| compound | case | theory | remark | result |
|---|---|---|---|---|
| gaseous FeCl2(CO)3 | name: tricarbonyldichloroiron | ωB97M-V//ωB97X-D3(BJ) | a ground state's spin is unsure | Fe 3d character of the orbital vacated on vertical ionization 91 %; rms radius of the hole orbital for vertical ionization 1.1 Å |
| gaseous Fe(CO)(NO) | name: carbonyl(nitrosyl)iron | ωB97M-V//ωB97X-D3(BJ) | spin-contaminated | Fe 3d character of the orbital vacated on vertical ionization 70 %; O 2p character of the orbital vacated on vertical ionization 11 %; N 2p character of the orbital vacated on vertical ionization 10 %; C 2p character of the orbital vacated on vertical ionization 8 %; rms radius of the hole orbital for vertical ionization 1.4 Å |